When the etch step (*F)(*O)2(*OH)GaF2 → the surface without it + GaF3(g) (GaF3 leaving; once the site has reacted with 3 HF) on clean β-Ga2O3(010) surface (periodic slab with a lateral area of 1.37 nm²) is calculated with r2SCAN+rVV10 (remark: not checked against measurements; other bonds change too; the surface is metastable, as it has a lower form), the energy of reaction to form the isolated products is 4.09 eV and the desorption energy E_des of the volatile product is 3.26 eV.
When hydroxylated MgO(111), with 13.1 bridging OH per nm², after replacing 9.8 OH per nm² by Cl (0.92 nm² cell) is calculated with r2SCAN+rVV10 (remark: a rebuilt layer, which a real surface needn't reach), the E_LUMO − E_vac for the upper half of the slab is -2.09 eV.
We ran RPBE on r2SCAN geometries on the recoil ejection of HfF from the surface of reconstructed bare monoclinic HfO2(001) with 2.8 nm⁻² of O sites then each taken by 2 F (kick along the outward surface normal applied to HfF as a unit, bridging ligands included, 4 Hf-O, 1 Hf-F and 1 F-Hf surface bonds, Hf 1.21 Å beneath the topmost atom, 1.06 nm² supercell, T = 0 K) (remark: not checked against measurements) and found that its rigid separation energy of neutral HfF from the surface (no atoms relaxed) is 17.74 eV.
When vacancy-assisted Mo migration in hexagonal Ti3SiC2 (No. 194) (replacing silicon, with a silicon-site vacancy as its partner) is calculated with PBEsol on r2SCAN geometries (remark: the same calculation in r2SCAN missed its lab check), the diffusion activation energy at constant vacancy concentration is 0.86 eV.
We ran r2SCAN+rVV10 on a Li substitutional on Ge in triclinic Ge4SeS3 (No. 2) (alloy with ordered site occupancy, 2i crystallographic site with 3 adjacent sulfur atoms, 2.44 Å away on average) and found that its Bader charge on Li for defect charge state q = -1 is 0.89 e.
When the band of the bend of OH bonded to Si (the lower in wavenumber of 2 such; one mode per cell) at the reacting site after the step O-HfCl3* + tBuOH → O-HfCl2(OtBu)* + HCl (earlier: HfCl4 binds at O-H and loses Cl as HCl) on (101) surface of α-cristobalite SiO2 with 4.9 Q³ silanols/nm² (lateral cell size 1.6 nm²) is calculated with r2SCAN+rVV10 (remark: not checked against measurements; the product may have lower forms), the infrared intensity I⊥ (per cell, field perpendicular to the surface plane) is 92 km/mol.
We ran one-shot HSE06 on r2SCAN+rVV10 orbitals and geometries on a substrate-free ZrO2 film 8 cation layers thick, cut parallel to the (-101) plane of the monoclinic P21/c crystal (35 Å² surface cell, 3 NH3 added to each of the top and bottom faces) (remark: this method missed its lab check; sensitive to the arrangement of H; the k-mesh can miss a band edge) and found that its IE from the bulk valence band edge (two-face mean) is 5.08 eV.
We ran HSE06 at r2SCAN's lattice on B on Be's site next to F on O's site in wurtzite BeO (P63mc) (charge 0, C1 symmetry, local vibrational mode: the only one) (remark: its lab check passed, but had no case like this; may lie within the host's longitudinal optical band) and found that its ω_harm is 1116 cm-1.
When a Sn atom (in Cl3Sn; bonded to 3 Cl, and to Si of the surface) of reacted SnCl4 (split into Cl3Sn (on Si) and Cl (on Si)) on Si(100)-(2×1), with one OH and one H on each dimer, and every OH on the same side of the row (coverage 0.85 per nm²) is calculated with r2SCAN ΔSCF on r2SCAN+rVV10 geometries (remark: not checked against measurements; the surface is metastable, as it has a lower form; other products may be lower), the initial-state contribution to the Sn 3d5/2 core-level shift relative to Sn bonded to 4 Cl in gas-phase SnCl4 is -1.44 eV.
We ran HSE06+D3(BJ) on H_i defect near the interface of the h-BN/monolayer WSe2 heterostack (3.3 Å into the h-BN from interface 2, bonded to 1 N at charge +1, bonded to 2 B at charge -1) (remark: one site in one model; one charge is only metastable; includes a wider rearrangement of the stack; not converged with the cell's size; this method missed its lab check; includes rebonding) and found that its ΔQ (+1/0) is 2.4 amu^½ Å.
We ran LAK on r2SCAN+rVV10 geometries on 2H-WSe2 (P63/mmc) with 12.5% of the W atoms replaced by Re (2.0×10²¹ cm⁻³) (no SOC, bulk layered, periodic neutral dopants at the undoped r2SCAN+rVV10 lattice constants, mm2 site) (remark: not checked against measurements; another form is close in energy, and other methods may prefer it; its carriers are neither clearly free nor bound) and found that its average energy of the spin-minority Re d-derived level within the conduction band, referenced to the valence-band maximum is 1.87 eV, its bottom of the minority-spin Re d level in the conduction band above the valence band edge is 0.95 eV, its maximum energy of the minority-spin Re d level within the conduction band above the VBM is 2.77 eV, its occupation of the minority-spin Re d state in the CB is 2.0 % and its share on Re of the minority-spin Re d level in the conduction band is 35 %.
We ran DFT (r2SCAN) on a Cd substitutional on In in w-InN (remark: this charge state isn't settled) and found that its r_min(Cd–N), charge state q = 0 is 2.23 Å and its Δr(Cd) from the lattice site, q = 0 is 0.04 Å.
When vacancy-assisted K migration in orthorhombic TiSi2 (No. 70) (substitutional on the Si site, paired with V_Si, lattice parameters a < b < c) is calculated with DFT (r2SCAN) (remark: not checked against measurements; activation energies built on it missed their lab check), the diffusion barrier along [1-10] is 1.90 eV, the Em (3D), upper bound is 1.94 eV and the highest saddle-point energy for solute jumps, relative to the most stable solute–vacancy pair is 1.61 eV.
We ran harmonic transition-state theory on r2SCAN+rVV10//rev-vdW-DF2 on CH3CH2CH2CH* dissociation to CH3CH2CH2C* + H* at the (111) surface of platinum (remark: the same calculation in rev-vdW-DF2 missed its lab check on barriers) and found that its log10(kf/s⁻¹) at 200 °C is 12.2, its log10(kf/s⁻¹) at 300 °C is 12.2, its log10(kf/s⁻¹) at 400 °C is 12.3 and its log10 of the reverse rate constant in s⁻¹ at 300 °C, per site at unit coverages is 3.0.
When the Si-N cleavage reaction in silicon nitride wet etching by aqueous OH⁻ (model cluster SiF3-N(SiH3)2) (4 additional explicit H₂O, etchant at 1 mol L⁻¹, associative reaction path) is calculated with ωB97M-V/SMD//B3LYP-D4 (remark: this method missed its lab check; no saddle was found, so a constrained structure stands in for it; in ωB97M-V/SMD it lies below a neighboring minimum, so is no barrier from that side), the Gibbs energy of activation Δ‡G for TS1 measured from the isolated reactants (formation of the Si-O bond, 25 °C) is 30.9 kJ/mol.
When Mo on Ag's site at the 1/2⟨110⟩ edge dislocation in cubic Ag (No. 225) (b = 1/2⟨110⟩, line direction ⟨112⟩, slip plane (111), defect spacing of 9.9 Å along the line) is calculated with DFT-PBEsol, the Mo nearest-neighbour distance at the dislocation core is 2.78 Å, the Löwdin atomic charge of Mo at the dislocation core is -0.32 e, the distance from the dislocation core center to the most stable site is 6.3 Å and the excess Voronoi volume of its most stable site in the clean dislocation core is -1.3 %.
When the etch step (*Ge)2(*GeH)GeBr + HCl(g) → (*Ge)2GeBrCl + *GeH2 (HCl breaking the Ge-Ge dimer bond) on Ge(100)(2×1) with two H atoms per dimer (one on each Ge) (periodic slab with a lateral area of 1.28 nm²) is calculated with transition-state theory on r2SCAN+rVV10 (remark: this method missed its lab check on barriers; a lower path may exist), the log10(r/s⁻¹) for barrier crossing per vacant site from the gas at 1 Torr and 25 °C is -17.0, the log10(r/s⁻¹) for barrier crossing per vacant site from the gas at 1 Torr and 250 °C is -8.3, the log10(r/s⁻¹) for barrier crossing per vacant site from the gas at 1 Torr and 600 °C is -3.6, the base-10 logarithm of the first-order rate constant in s⁻¹ for reaction of the adsorbed reactant at 25 °C is -11.6, the base-10 logarithm of the first-order rate constant in s⁻¹ for reaction of the adsorbed reactant at 250 °C is -1.4 and the base-10 logarithm of the first-order rate constant in s⁻¹ for reaction of the adsorbed reactant at 600 °C is 4.1.
We ran DFT (r2SCAN) on layered hexagonal (held flat) AlN with Ca on 8.33% of the cation sites and Ti on 8.33% of the cation sites (clamped to the wurtzite phase's (0001) plane at -3% biaxial strain, one quasi-random Al40Ca4Ti4N48 cell) (remark: not checked against measurements) and found that its energy referenced to the wurtzite film is 612.1 meV per formula unit.
We ran r2SCAN on r2SCAN+rVV10 geometries on a C atom (bonded to 2 O) of intact adsorbed CO2 on non-crystalline Al2O3 carrying 7.2 fluorine atoms per nm² of surface (adsorbed at an areal density of 0.90/nm²) (remark: one small patch, and a learned potential made the glass; the surface is metastable, as it has a lower form) and found that its initial-state Bader charge of C (no core hole) is 2.25 e.
We ran DFT-PBEsol on polar Pca2₁ HfO2 containing Y on 6.25% of cation sites together with compensating O-site vacancies on 1.56% of O sites ((001) thin film, -3% epitaxial strain, one Hf30Y2O63 SQS supercell, lowest unconstrained path found for ferroelectric switching of 32 f.u.) (remark: not checked against measurements; the path passes a structure below both polar states) and found that its energy barrier to polarisation reversal, ΔEb is 24.7 meV per formula unit.
When vacancy-assisted In migration in cubic HfN (No. 225) (Hf sublattice, paired with V_Hf, rich limits at the elemental references or the onset of spontaneous vacancy formation, other compounds not considered) is calculated with DFT (r2SCAN) (remark: this method missed its lab check; diffusion in real samples may be far faster), the diffusion activation energy at the equilibrium vacancy concentration under Hf-rich conditions is 5.40 eV and the diffusion activation energy at the equilibrium vacancy concentration under N-rich conditions is 4.52 eV.
When the etch step (*Si)2GeCl2 → the surface without it + GeCl2(g) (GeCl2 leaving; once the site has reacted with 1 HCl) on chlorine-passivated Si0.5Ge0.5(100)-2×1 surface with a single Cl bonded to every dimer atom (at the Ge that starts bonded to Cl at 2.17, Cl at 2.19, Si at 2.41 and Si at 2.43 Å, whose 2.43 Å bond breaks, whose 2.41 Å bond breaks, 1.22 nm² cell) is calculated with r2SCAN+rVV10 (remark: includes the strain of a crowded layer; one random arrangement of the alloy), the change in supercell dipole along the outward surface normal, from the pre-reaction surface to the post-reaction surface free of gaseous products is 0.07 e Å.
When the recoil ejection of InF from the surface of amorphous InGaZnO4 with 2 F substituted for each O at 7.7 per nm², from the bare surface (kick along the outward normal to the group InF as a whole with ligands that it shared with its neighbours, which has 2 In-O, 3 In-F and 1 F-Zn bonds to the surface and whose In lies 1.78 Å below the highest atom, 1.16 nm² cell at 0 K, one trajectory after a recoil of 9.486 eV) is calculated with r2SCAN molecular dynamics (remark: may be off, as the trajectory didn't conserve energy well; a learned potential made the glass), the angle between the InF3 velocity and the surface normal at the moment of escape is 24 degrees, the in-plane translational energy of InF3 on leaving the surface is 0.10 eV, the ro-vibrational KE of InF3 upon detachment from the surface is 0.74 eV, the slab kinetic energy as InF3 clears the surface is 1.33 eV and the maximum substrate atom displacement at the moment of InF3 escape is 0.84 Å.
We ran HSE06 on r2SCAN geometries on crystalline SiGe (F-43m) containing 6.25 Be_Si impurities per hundred Si sites (1.5×10²¹ cm⁻³) (ordered alloy, neutral dopants in a periodic supercell, undoped r2SCAN lattice parameters, without SOC) (remark: this method missed its lab check) and found that its calculated ΔEg (undoped host, same hole density, jellium background) is 0.004 eV, its hole optical mass in the jellium-doped pure host at equal carrier density is 0.387 m0 and its unscreened plasma energy of the pristine host with as many holes and a uniform compensating background charge is 3.23 eV.